First-principles data

acid dissociation equilibrium C4H6O4 ⇌ H⁺ + C4H5O4⁻ in aqueous solution, ligand, in any protonation state: succinate | r2SCAN-D4/SMD//B3LYP-D4 with no outer waters and a literature proton hydration energy (remark: the same calculation in ωB97M-V/SMD missed its lab check; the method's mean absolute error on like measurements is 3.4 log units) | pK_a at 25 °C 7.2
Si-terminated CoSi2(111) with an adsorbed I atom | optB88-vdW//rev-vdW-DF2 (remark: the same calculation in rev-vdW-DF2 missed its lab check) | energy of adsorption (negative = exothermic) -2.46 eV | ΔE_form (ref. HI(g) and H2(g)) -1.38 eV
aluminum substituted on the zirconium site at the 180° domain wall on (010) in ferroelectric Pca2_1 ZrO2, with the tetragonal pattern reversed and the polar layers in register, which is locally Pbca, charge -1, defect at (0, 0, 0) of the non-polar parent's cell, one defect per 54 Å² of wall, wall moving with oxygen crossing the cation plane | PBEsol on r2SCAN+rVV10 geometries (remark: not checked against measurements; uncorrected for its images' field, which can attract the wall) | E_b (wall step through the defect, easier direction) 0.504 eV | energy barrier for the DW to step through the point defect, hard direction of motion 0.700 eV | E_a for domain-wall motion past the defect (overall, easy direction) 0.839 eV | overall migration barrier of the domain wall past the defect in the harder direction 0.857 eV
a-In–Ga–Zn–O with cation ratio In:Ga:Zn = 1:3:6, Zn atom (bonded to 3 O; 1.44 Å from the defect) at an O vacancy holding one H (charge -1; as H on metal; the missing O was bonded to 1 Ga and 3 Zn; nearest metals Zn at 1.4 Å, Zn at 1.4 Å, Zn at 1.6 Å, Zn at 3.4 Å and Zn at 3.4 Å) | r2SCAN (remark: not checked against measurements; a learned potential made the glass; metals trap two of the electrons, and in HSE06 such forms are almost never as stable as charge +1; without the cell's charged background, about 0.2 eV higher per unit of positive charge; with the core hole its sign may differ) | Zn 1s binding energy shift without final-state effects, relative to the Zn average in the defect-free film 0.42 eV | initial-state contribution to the Zn 1s binding energy shift, referenced to the same atom with no defect present 0.14 eV
Cl adatom on clean W(110), coverage 0.88 per nm² | vdW-DF2 (remark: the same calculation in r2SCAN+rVV10 missed its lab check) | adsorption energy, defined as E(adsorbate/surface) − E(surface) − E(free adsorbate) -3.65 eV | E(adsorbate/surface) − E(surface) − ½E(Cl2) -2.52 eV
SiH(NMe2)3 adsorbed on hydroxylated anatase TiO2(001), with 4.7 terminal OH per nm², coverage 0.78 per nm², reacted: its Si on 1 O, rearranged, and in the adsorbate 1 Si-H bond opened and 1 N-H bond formed, and in the surface 1 O-H bond opened and 1 O-H bond formed | RPBE-D3//r2SCAN+rVV10 (remark: not checked against measurements; electrons probably enter the slab's conduction band, so it's sensitive to the cell and method; the real surface's reconstruction is left out; other products may be lower) | reactive adsorption energy relative to the gas-phase molecule (negative = exothermic) -1.31 eV
CO + CH3 dissociation channel of the isolated CH3CO molecule, parent molecule: acetyl radical | r2SCAN-D4//ωB97X-D3(BJ) (remark: not checked against measurements) | bond strength (BDE, 0 K) 0.66 eV
oxygen vacancy near the interface of silicon (111) with SiO2, 2.5 Å into the amorphous SiO2 from interface 2, at a site bonded to 2 Si | HISS (remark: one site in one model; shallow levels aren't counted) | thermodynamically stable charge state across the entire band gap of Si 0.00 e
hexagonal vanadium disilicide (VSi2) (P6222, No. 180), 0.2 at.% excess V | r2SCAN + transition-state theory with r2SCAN vibrations (remark: this method missed its lab check on diffusion in compounds; leaves out a mechanism that could be faster; a lower path may exist) | E_a(D_f.u., ∥ c, 300 °C) for net transport of whole formula units, non-tracer 5.56 eV | base-10 logarithm of the formula-unit diffusion coefficient for net, non-tracer transport parallel to c, in cm²/s, at 100 °C -75.3 | base-10 logarithm of the formula-unit diffusion coefficient for net, non-tracer transport parallel to c, in cm²/s, at 300 °C -49.1 | base-10 logarithm of the formula-unit diffusion coefficient for net, non-tracer transport parallel to c, in cm²/s, at 400 °C -41.8 | pre-exponential term of the formula-unit diffusion coefficient for net transport in the c direction (not a tracer diffusivity) 0.7 cm²/s | activation volume of the effective mass-transport diffusion coefficient of complete formula units, non-tracer, ∥ c 0.61 atomic volumes
(111)-oriented silicon passivated with one hydrogen atom on each topmost atom, ordered monolayer of the alkyne C20H38 (Si-H* + R-C≡CH → Si-CH=CHR*, R = octadecyl), 5.21 molecules per nm², 2 per cell | rev-vdW-DF2 (remark: this kind of calculation missed its lab check) | d_SAM (top uncoated-surface atom to top adsorbate atom, excl. H) 20.5 angstrom
O at the asymmetric 82° grain boundary (-1 3 -2)/(-1 0 1) in C54 TiSi2, lowest arrangement found, 4.97 solute atoms per nm², with a the shortest axis and c the longest | r2SCAN (remark: the solute changed the boundary's structure; a lower structure may exist) | nearest-neighbor O-Si distance (shortest) 1.68 angstrom | mean Bader charge Q_B per O impurity atom -1.52 e | mean atomic volume of the O solutes from Voronoi tessellation 12.3 Å3
methylated a-SiO2 representing SiOCH, with surface densities of 2.8 nm⁻² for Si-CH3 and 1.4 nm⁻² for OH, reaction OH* + benzotriazole → C6H4N3* + H2O, 1.45 nm² cell, gas at 10 Pa | transition-state theory on HSE06-D3(BJ)//r2SCAN+rVV10 (remark: r2SCAN+rVV10 missed its lab check on sticking probabilities; one patch of a glass that a learned potential made; the slab may have a lower form) | Arrhenius activation energy for reaction from the adsorbed state (250 °C) 1.45 eV | log10 of the rate constant from the adsorbed state in s⁻¹ at 250 °C -2.4 | log10 of the reverse rate constant in s⁻¹ at 250 °C 6.4 | log10 of the probability of reaction per gas-surface collision at 250 °C -11.1
(110) face of bare molybdenum, ordered monolayer of the phosphonic acid C6H6F9O3P (R-PO(OH)2 → RPO3H* + ½ H2, R = 1H,1H,2H,2H-perfluorohexyl), 2.38 molecules per nm², 1 per cell | r2SCAN+rVV10 on rev-vdW-DF2 geometries (remark: this kind of calculation missed its lab check; such changes were mostly too negative) | work function difference (coated minus uncoated) -0.07 eV
gaseous Zn(OAc), name: (acetato)zinc | binary-encounter-Bethe (BEB) theory on Hartree-Fock orbitals with an ωB97M-V threshold (remark: not checked against measurements) | total electron-impact ionization cross section at 70 eV 9.38 Å² | total electron-impact ionization cross section at 100 eV 9.54 Å² | total electron-impact ionization cross section at 200 eV 8.23 Å² | total electron-impact ionization cross section at 500 eV 5.31 Å² | total electron-impact ionization cross section at 1000 eV 3.39 Å²
the aqueous equilibrium [MoO2(OH)2(H2O)] + C6H5NO2 ⇌ [MoO2(C6H4NO2)(OH)(H2O)] + H2O, ligand, in any protonation state: picolinate | DLPNO-CCSD(T)/CBS//B3LYP-D4 plus ωB97M-V/SMD solvation with no outer waters (remark: not checked against measurements, and ωB97M-V/SMD's mean absolute error on binding constants is 8.1 log units) | log10 equilibrium constant (25 °C) 7.6
pair of neutral S and Cl atoms in vacuum, lowest electronic state found | scalar-relativistic r2SCAN | highest occupied molecular orbital (HOMO) energy at r = 0.15 Å -3.78 eV | highest occupied molecular orbital (HOMO) energy at r = 0.2 Å -2.49 eV | highest occupied molecular orbital (HOMO) energy at r = 0.25 Å -2.31 eV | highest occupied molecular orbital (HOMO) energy at r = 0.3 Å -2.22 eV | highest occupied molecular orbital (HOMO) energy at r = 0.35 Å -7.07 eV | highest occupied molecular orbital (HOMO) energy at r = 0.4 Å -7.98 eV
bare ruthenium(0001), reaction Ru(chd)(CO)3 → C9H7O3Ru* + H* (by C-H scission; Ru(chd)(CO)3 = tricarbonyl(1,3-cyclohexadiene)ruthenium), 1.01 nm² cell | r2SCAN+rVV10 | C–H separation at the saddle point for the bond that breaks 1.34 angstrom | lower bound on the saddle-point imaginary frequency 286 cm-1
bixbyite diindium trioxide (Ia-3, No. 206), Al_In, S6-symmetric In site, charge +2, no free-carrier scattering, 1e20 defects/cm³ | PBEsol (partly with r2SCAN force constants) + T-matrix and Boltzmann transport (remark: the same calculation in r2SCAN missed its lab check on dopants that give free carriers; rough, as an atom is too loosely held to be harmonic) | mean phonon-defect scattering rate τ⁻¹ at 0.5 THz from the mass perturbation V_M alone 0.0097 ns⁻¹ | mean phonon-defect scattering rate τ⁻¹ at 1 THz from the mass perturbation V_M alone 0.15 ns⁻¹ | mean phonon-defect scattering rate τ⁻¹ at 1.5 THz from the mass perturbation V_M alone 0.70 ns⁻¹ | mean phonon-defect scattering rate τ⁻¹ at 2 THz from the mass perturbation V_M alone 2.2 ns⁻¹ | mean phonon-defect scattering rate τ⁻¹ at 3 THz from the mass perturbation V_M alone 16 ns⁻¹ | mean phonon-defect scattering rate τ⁻¹ at 4 THz from the mass perturbation V_M alone 33 ns⁻¹
an O vacancy with added 2 H near the interface of amorphous Al2O3 on bixbyite In2O3(001), 2.4 Å into the bixbyite In2O3 from interface 1 | TASK (remark: one site in one model; shallow levels aren't counted; the passivant doesn't stay bonded at the defect; a nearby site is lower; a lower state of another sort isn't counted; its depth differs with its charge) | net charge of the most stable defect state at E_F − E_V = 0 in bixbyite In2O3 4 e | most stable charge state for E_F at the bixbyite In2O3 CBM 0.00 e
Pca2₁ HfO2 with 3.12% Ba on cation sites, compensated by vacancies on 1.56% of O sites, (111) film at +1% biaxial strain, one quasi-random Hf31BaO63 cell | r2SCAN (remark: not checked against measurements) | orientationally averaged static dielectric constant, clamped cell 23.1 | film k value (static, out-of-plane, fixed strain) 22.2 | average high-frequency dielectric constant ε_∞ 4.68 | static dielectric constant along the long a axis at fixed strain 20.4 | b-axis static k value at fixed strain 24.5 | ε_33^S (static, polar axis c) 24.2
monoclinic hafnium(IV) oxide, Ni_Hf | HSE06 (remark: this method missed its lab check on levels) | ZPL energy for electron capture by the -1 charge state 4.27 eV | Franck-Condon shift d_FC for capture of an electron by a center of charge -1 1.21 eV | average vibrational quantum for electron capture by a centre of charge -1 72 meV | lower limit on the Huang–Rhys factor for electron capture by a center of charge -1 16.7 | classical barrier height E_b for radiationless electron capture at defect charge -1 1.94 eV | vertical emission energy for radiative electron capture by the -1 state 3.06 eV
a-In–Ga–Zn–O with cation ratio In:Ga:Zn = 5:1:6, O atom (neighbours In at 2.14 Å (which has 6 O), In at 2.20 Å (5 O), In at 2.21 Å (6 O)), defect-free, quenched sample 2, 1 eV broadening, energy scale calibrated to ZnO's measured peak | r2SCAN with a full core hole (remark: such values missed their lab check; a learned potential made the glass) | O K-edge onset energy (σ = 0.25 Mb) 531.12 eV | O K-edge XAS centroid (528–548 eV) 538.06 eV | O K-edge NEXAFS peak position (1st of 2) 532.9 eV | absorption peak position E_peak at the O K edge (peak 2 of 2) 537.3 eV
amorphous phase of InGaZnO4, reaction In-O + H2O → In-OH + H-O of one molecule with one In-O bond, at one 2.19 Å bond picked as typical, with the attacked In bonded to 6 O, and the leaving O to 4 In at angles of 108°, 112° and 139° to the bond | transition-state theory on r2SCAN+rVV10 (remark: not checked against measurements; a learned potential made the glass; other bonds change too; includes the molecule's move from another atom, where it may react more easily; the attacked bond doesn't fully break; no tunnelling or back reaction) | log10 of the attempt frequency in s⁻¹ at 25 °C, including the zero-point energy factor 14.6 | log10 of the attempt frequency in s⁻¹ at 400 °C, including the zero-point energy factor 13.8 | log10 of the attempt frequency in s⁻¹ at 900 °C, including the zero-point energy factor 13.6
decomposition CHOH* → COH* + H* over MnP-structured RhSi (011), Si termination, axes b < a < c | harmonic transition-state theory on optB88-vdW//rev-vdW-DF2 (remark: the same calculation in rev-vdW-DF2 missed its lab check on barriers) | log10 k_f(200 °C) in s⁻¹ -1.4 | log10 k_f(300 °C) in s⁻¹ 1.2 | log10 k_f(400 °C) in s⁻¹ 3.0 | log₁₀(k_−1/s⁻¹), reverse step, per site with θ = 1 for each reacting adsorbate, T = 300 °C 6.9
wurtzite GaN doped with 33.3% Yb on the cation sites, stress-free, one quasi-random Ga32Yb16N48 cell, uniform polarization reversal through the layered hexagonal structure | r2SCAN (remark: the same calculation in r2SCAN+rVV10 missed its lab check; real films switch at far lower fields) | E_c (intrinsic, max. path slope, forward) 22.4 MV/cm | backward-switching intrinsic E_c, from the steepest gradient of the energy–polarization path 22.4 MV/cm
cyclo[CH2CH2CH2CH2CH2CH2CH2CH]* → cyclo[CH2CH2CH2CH2CH2CH2CHCH]* + H* on Ir(111) | harmonic transition-state theory on rev-vdW-DF2 (remark: this method missed its lab check on barriers) | log10 k_f(200 °C) in s⁻¹ 9.7 | log10 k_f(300 °C) in s⁻¹ 10.3 | log10 k_f(400 °C) in s⁻¹ 10.8 | log₁₀(k_−1/s⁻¹), reverse step, per site with θ = 1 for each reacting adsorbate, T = 300 °C 5.8
reaction Ti(N(CH3)2)2Cl2* + H* → Ti(N(CH3)2)Cl2* + HN(CH3)2* on Al-terminated γ-TiAl(110) | rev-vdW-DF2 | d(Ti–N) at the transition state for the bond being cleaved 3.79 angstrom | length of the forming N-H bond in the transition state 1.50 angstrom | absolute value of the transition-state imaginary frequency, frozen slab 1280 cm-1 | net charge on the adsorbate at the saddle point (Bader partitioning) -1.63 e | ZPVE correction to the forward barrier height -0.13 eV
gaseous SiCl(NH2)⁺, doublet, cation of: amidochlorosilicon | ωB97X-D3(BJ) | stockholder (Hirshfeld) charge on Si 0.72 e | stockholder (Hirshfeld) charge on Cl 0.12 e | Hirshfeld charge of the amido ligand 0.16 e | Si Hirshfeld spin population 0.76 | Cl Hirshfeld spin population 0.15 | Hirshfeld spin on NH2 0.09
O_i at the 52.2° Σ75 (3 -4 0)/(2 -11 10) asymmetric GB in RuAl (CsCl type), site ranked 41 of 127 from the most stable by a learned potential, 0.75 solute atoms per nm² | RPBE (remark: not checked against measurements) | impurity segregation energy measured from its most stable position in bulk RuAl (negative if trapped) -0.47 eV
SiI3CH2CHCH2 on Ni/Si-terminated NiSi(111) | rev-vdW-DF2 (remark: this method missed its lab check) | energy of adsorption (negative = exothermic) -1.92 eV | E_f (vs. CH4(g), SiH4(g), HI(g), H2(g)) -1.12 eV
HF2⁻ attack on SiH3-Br in water leading to Si–Br cleavage, 3 further explicit waters, etchant at 1 mol/L, associative path | DLPNO-CCSD(T)/CBS//B3LYP-D4 plus ωB97M-V/SMD solvation (remark: this method missed its lab check) | complexation free energy at 25 °C (reactant complex minus separated reactants) 30.5 kJ mol⁻¹ | G_rel of the intermediate (adduct, 25 °C, separated reactants as reference) -22.9 kJ mol⁻¹ | relative Gibbs energy of the post-reaction complex (25 °C, separated reactants as zero) -47.5 kJ mol⁻¹
bcc Mo(110) / Al4-terminated Pnma Al3Ni(011) junction, listed from the bottom up, matched at 8:1 surface cells, strained by up to 2.2%, each crystal's close-packed rows turned from the last one's by 12° | r2SCAN (remark: an idealized interface) | bottom Mo net Bader charge per unit interface area -3.2 e/nm² | net charge per unit area of the upper Al3Ni from Bader analysis 3.2 e/nm²